DFT results

Sc8B15C [P-6m2] | r2SCAN | density of states within about 0.4 eV of the Fermi level: 0.270 states/eV per atom
chalcopyrite silver indium ditelluride, Re_Ag, on 1 of 10 sublattice sites | WC | largest spin moment on one atom: 0.000 μB
Ga3N2P [Cmc21], (110) surface, 10.2 Å film | HISS | electron affinity: 3.44 eV
Nb3 Rh1 [Fm-3m, no. 225], Nb_Rh (q = 0), 32-atom host supercell, Nb-rich regime | PET-MAD-S 1.6 (machine-learned potential) | defect formation energy: -0.39 eV
In1 Pd2 Si1 Sr1(100) surface [P4/nmm, no. 129], 4.3 Å thick | HSE06 | calculated band gap: 0.00 eV
In2 Mg1 Sr8(010) surface [Immm, no. 71], 9.6 Å thick | r2SCAN | mean distance to the nearest neighbour: 3.580 Å | distance between the film's outermost nuclei: 12.15 Å | shortest distance between two atoms: 3.405 Å
TiPd2In [P63/mmc] | r²SCAN+SOC (remark: doubtful: it includes the strain energy of another functional's geometry) | energy of formation: -0.56 eV/atom
C3 N3 Nb5 W1 [P3m1, no. 156], V_N (q = 0) (site 1 of 3), 48-atom simulation cell, with respect to the elemental phases | r²SCAN+SOC | defect formation energy: 3.81 eV
Pd3Au2Mg [Cmmm] | PBEsol | density of states within about 0.4 eV of the Fermi level: 0.480 states/eV per atom
Mg3 Si2(100) surface [P43212, no. 96], 7.8 Å thick | PBEsol | density of states within about 0.2 eV of the Fermi level: 0.291 states/eV per atom
Cs2In2As2S, (110) film, about 12 Å thick (on the ordered crystal's own axes), with Tl for the outermost Cs | SCAN+rVV10 | ionization energy: 5.00 eV
As4 Ga3 In3 P2 [P3m1, no. 156], Hg_In (next to 4 P), on 1 of 9 sublattice sites | r2SCAN | calculated widest gap near the Fermi level: 0.402 eV | calculated gap between filled and empty levels: 0.000 eV
As3 Ca2 Pd6(10-10) surface [P-62m, no. 189], 18.9 Å thick | HSEsol | density of states within about 0.2 eV of the Fermi level: 0.215 states/eV per atom
Cu2 Se1 Sn1 Te3 Zn1(010) surface [Cm, no. 8], 12.7 Å thick | HSE06 (remark: doubtful: it includes the strain energy of another functional's geometry) | surface energy: 0.53 J/m2
CuO [P42/mmc], Sn substituting for Cu, 1 in 16 | r²SCAN+rVV10 | density of states within about 0.4 eV of the Fermi level: 0.567 states/eV per atom
Ge3 Se8 Sn1 [C2, no. 5] | LDA | calculated widest gap near the Fermi level: 1.374 eV | calculated gap between filled and empty levels: 1.374 eV